Calculations on a (11-20) slab of Rb1 S2 Sc1 (≈10 Å thick, Rb → Cs substitution at the outermost Rb sites) with HSE06 yield a calculated E<sub>g</sub>^dir of 2.752 eV.
Measurements on bulk As2Se3 (phase not stated) find a smallest direct gap of 2.0 eV (single crystal, 300 K, optical absorption). With HSE06+D3, we obtain for a nanosheet of trigonal diarsenic triselenide (space group P-3m1) (1-layer) a calculated E<sub>g</sub>^dir of 1.476 eV and a directionally averaged hole effective mass (harmonic mean) of 0.458 m_e.
With MS0, we obtain for a (100) slab of silver aluminium oxide (≈11 Å thick, Ag → Au substitution at the outermost Ag sites) a calculated E<sub>g</sub>^dir of 2.165 eV.
With HSE06, we obtain for a (010)-oriented surface of monoclinic Ag1 In1 Se3 Zn1 (space group Cm) (film thickness 6.2 Å) a calculated E<sub>g</sub>^dir of 2.066 eV.